We ran HSE06 ΔSCF on r2SCAN+rVV10 geometries on a surface O atom (bonded to 4 Zn; 2.6 Å below the surface's top heavy atom; one of 8 alike) of hydroxylated wurtzite ZnO(10-10), with 3.0 terminal OH, 3.0 bridging OH and 3.0 H2O per nm² and found that its O 1s CEBE (vs. vacuum, calibrated to one measured line) is 534.94 eV and its O 1s core-level shift with respect to the substrate line is -0.01 eV.
When an O atom (bonded to O and 2 Hf of the surface) of adsorbed atomic O on hydroxylated (-111) surface of monoclinic HfO2 with 2.3 terminal and 2.3 bridging OH groups per nm² (at a coverage of 0.76/nm²) is calculated with PBEsol ΔSCF on r2SCAN+rVV10 geometries (remark: its lab check passed, but had no case like this; less sure, as electrons probably drifted into a level that the hole pulls down), the O 1s core-electron binding energy (CEBE) from the adsorbate-free substrate's vacuum level on a scale anchored to one measured line is 537.49 eV and the O 1s core-level shift with respect to the substrate line is 2.15 eV.
When an O atom (bonded to H and C; donating an H bond to O) of intact adsorbed hexafluoroacetylacetone (enol) on amorphous InGaZnO4 with 6.9 OH per nm² (coverage 0.86 per nm²) is calculated with HSE06 ΔSCF on r2SCAN+rVV10 geometries (remark: its lab check passed, but had no case like this; one small patch, and a learned potential made the glass; the surface is metastable, as it has a lower form; at best metastable, as a reacted form is lower; a bond of the surface opens), the O 1s core-electron binding energy (CEBE) from the adsorbate-free substrate's vacuum level on a scale anchored to one measured line is 537.93 eV and the O 1s core-level shift with respect to the substrate line is 3.40 eV.
We ran r2SCAN ΔSCF on r2SCAN+rVV10 geometries on a surface O atom (bonded to 2 Si; level with the surface's top heavy atom; one of 4 alike) of α-cristobalite SiO2(101) with 4.9 Si-H per nm² (remark: its lab check passed, but had no case like this) and found that its O 1s CEBE (vs. vacuum, calibrated to one measured line) is 537.81 eV, its O 1s core-level shift with respect to the substrate line is 0.08 eV, its O 1s initial-state shift vs. the substrate line is -0.05 eV and its final-state term of ΔE_B(O 1s) relative to the substrate peak is 0.13 eV.
When an O atom (in C10H14IrO4; bonded to C; accepting 2 H bonds from O) of the adsorbed product of the step O-H* + Ir(acac)3 → O-Ir(acac)2* + Hacac on hydroxylated α-Al2O3(0001), with 15.3 bridging OH per nm² (coverage 0.73 per nm²) is calculated with r2SCAN ΔSCF on r2SCAN+rVV10 geometries (remark: its lab check passed, but had no case like this; the product may have lower forms), the O 1s core-electron binding energy (CEBE) from the adsorbate-free substrate's vacuum level on a scale anchored to one measured line is 534.84 eV, the O 1s core-level shift with respect to the substrate line is 0.60 eV, the O 1s initial-state shift vs. the substrate line is 0.82 eV and the final-state term of ΔE_B(O 1s) relative to the substrate peak is -0.22 eV.
When a surface O atom (bonded to 3 Ru, and to B of the adsorbate; 0.1 Å above the adsorbate-free surface's top heavy atom) beside intact adsorbed BMe3 on (2×2)-O/Ru(0001) (0.25 ML, hcp hollow) (at a coverage of 0.99/nm²) is calculated with RPBE ΔSCF on r2SCAN+rVV10 geometries (remark: its lab check passed, but had no case like this), the O 1s binding energy (referenced to the Fermi level, calibrated to one measured line) is 530.70 eV.
When a surface O atom (bonded to 5 Mg; 2.1 Å below the adsorbate-free surface's top heavy atom) beside reacted F2 (split into 2 × F (on Mg)) on bare MgO(100) (coverage 0.71 per nm²) is calculated with r2SCAN ΔSCF on r2SCAN+rVV10 geometries (remark: its lab check passed, but had no case like this; other products may be lower), the O 1s core-electron binding energy (CEBE) from the adsorbate-free substrate's vacuum level on a scale anchored to one measured line is 533.51 eV, the O 1s core-level shift with respect to the substrate line is -0.36 eV, the O 1s initial-state shift vs. the substrate line is -0.30 eV and the final-state term of ΔE_B(O 1s) relative to the substrate peak is -0.06 eV.
We ran r2SCAN ΔSCF on r2SCAN+rVV10 geometries on a surface O atom (bonded to 2 H; accepting an H bond from O, donating an H bond to O; 0.4 Å above the adsorbate-free surface's top heavy atom) beside reacted H2O2 (split into O (on Si), OH (on Si) and H2O (with OH from the slab, with no bond to the surface)) on Si0.5Ge0.5(100), with OH on each dimer's Si and H on its Ge, on alternate sides of the row (coverage 0.82 per nm²) (remark: one random arrangement of the alloy; other products may be lower) and found that its O 1s core-electron binding energy (CEBE) from the adsorbate-free substrate's vacuum level on a scale anchored to one measured line is 537.60 eV.
When a surface O atom (bonded to H and Zr; accepting an H bond from O; 0.3 Å above the adsorbate-free surface's top heavy atom) beside intact adsorbed SiMe2(NMe2)2 on hydroxylated monoclinic ZrO2(-111) surface (4.5 bridging OH/nm²) (at a coverage of 0.75/nm²) is calculated with HSE06 ΔSCF on r2SCAN+rVV10 geometries (remark: its lab check passed, but had no case like this; a bond of the surface opens), the O 1s core-electron binding energy (CEBE) from the adsorbate-free substrate's vacuum level on a scale anchored to one measured line is 535.32 eV and the O 1s core-level shift with respect to the substrate line is 0.69 eV.
We ran PBEsol ΔSCF on r2SCAN geometries on an O atom (bonded to 2 Hf at 2.00 to 2.06 Å and 1 Pt at 2.07 Å; 2.0 Å into the monoclinic HfO2(010) from the electrode's outer plane) in a stack of monoclinic HfO2(010) between Pt(111) electrodes (remark: atoms' shifts narrowly missed their lab check; one small model of the interface; the oxide's binding energies are probably too high) and found that its O 1s binding energy relative to the Fermi level, calibrated to one measured line is 530.02 eV.
We ran r2SCAN ΔSCF on an O atom (bonded to 3 Hf at 2.08 to 2.23 Å; 2.3 Å from the defect's centre; 3.6 Å into the monoclinic HfO2(010) from the electrode's outer plane) at H on O's site (1.8 Å into the monoclinic HfO2(010) from the electrode's outer plane) in a stack of TiN(001)/HfO2(010)/TiN(001) heterostructure with HfO2 in the monoclinic phase (remark: atoms' shifts narrowly missed their lab check; one small model of the interface; the stack has a lower, rebuilt form; the oxide's binding energies are probably too high) and found that its O 1s binding energy relative to the Fermi level, calibrated to one measured line is 531.14 eV.
We ran PBEsol ΔSCF on r2SCAN geometries on an O atom (bonded to 2 Hf at 1.97 to 2.01 Å and 1 Ti at 2.04 Å; 2.0 Å into the amorphous HfO2 from the electrode's outer plane) in a stack of a-HfO2/a-SiO2 between TiN(001) electrodes with 1.7 extra O atoms per nm² (remark: atoms' shifts narrowly missed their lab check; one small model of the interface; the oxide's binding energies are probably too high) and found that its O 1s binding energy relative to the Fermi level, calibrated to one measured line is 530.86 eV.
We ran PBEsol ΔSCF on r2SCAN+rVV10 geometries on an O atom (bonded to N) of intact adsorbed NO on Ir(111), with a quarter layer of O in fcc hollows (2×2) (coverage 0.98 per nm²) and found that its O 1s binding energy (referenced to the Fermi level, calibrated to one measured line) is 532.85 eV.
We ran r2SCAN ΔSCF on r2SCAN+rVV10 geometries on the fluorinated (111) face of bixbyite-structured Y2O3 carrying 3.1 bridging fluorine atoms per square nanometer (remark: its lab check passed, but had no case like this) and found that its O 1s core-level binding energy of an interior atom about 4 Å below the surface (relative to vacuum, calibrated against one experimental peak) is 533.97 eV.
We ran r2SCAN ΔSCF on an O atom (bonded to 4 Hf at 2.12 to 2.24 Å; 4.3 Å into the monoclinic HfO2(010) from the electrode's outer plane) in a stack of metal-insulator-metal stack (monoclinic HfO2(010), Mo(110) electrodes, O excess of 5.6 atoms/nm²) (remark: atoms' shifts narrowly missed their lab check; one small model of the interface; the oxide's binding energies are probably too high) and found that its O 1s binding energy relative to the Fermi level, calibrated to one measured line is 531.15 eV.
When an O atom (in C4O4W; bonded to C and W) of the adsorbed product of the step W(CO)5* → W(CO)4* + CO* (earlier: W(CO)6 dissociates at its bond to CO) on bare Mo(110) (coverage 0.89 per nm²) is calculated with PBEsol ΔSCF on r2SCAN+rVV10 geometries (remark: its lab check passed, but had no case like this; the product may have lower forms), the O 1s binding energy (referenced to the Fermi level, calibrated to one measured line) is 531.22 eV.
We ran r2SCAN ΔSCF on r2SCAN+rVV10 geometries on a surface O atom (bonded to Si, and to Mo of the adsorbate; level with the adsorbate-free surface's top heavy atom) beside the adsorbed product of the step O-H* + MoO2Cl2 → O-MoO2Cl* + HCl on Si(100)-(2×1), with one OH and one H on each dimer, and every OH on the same side of the row (coverage 0.85 per nm²) (remark: its lab check passed, but had no case like this; the product may have lower forms) and found that its O 1s core-electron binding energy (CEBE) from the adsorbate-free substrate's vacuum level on a scale anchored to one measured line is 536.13 eV.
When an O atom (bonded to 2 Hf at 2.03 to 2.29 Å and 1 Zr at 2.07 Å; 4.4 Å into the orthorhombic Hf0.5Zr0.5O2 from the electrode's outer plane that the polarization points away from) in a stack of orthorhombic Hf0.5Zr0.5O2 between W(001) electrodes is calculated with LAK ΔSCF on r2SCAN geometries (remark: atoms' shifts narrowly missed their lab check; one small model of the interface; the oxide's binding energies are probably too high), the O 1s binding energy relative to the Fermi level, calibrated to one measured line is 530.77 eV.